Calculated properties

We ran EAM (force field) on orthorhombic W4Mo3 in Fmm2 and found that its softest optical mode frequency at q = 0 (negative if unstable) is 57.02 cm⁻¹. We ran PET-OMat-S (machine-learned potential) on PtCo3GeSi3 in Pm and found that its softest optical mode frequency at q = 0 (negative if unstable) is 102.2 cm⁻¹. We ran PBE on rhombohedral GaBP2 in R3m and found that its softest optical mode frequency at q = 0 (negative if unstable) is 128.8 cm⁻¹. When trigonal FeMn2 in P-3m1 is calculated with PET-OMat-S (machine-learned potential), the softest optical mode frequency at q = 0 (negative if unstable) is 104.1 cm⁻¹.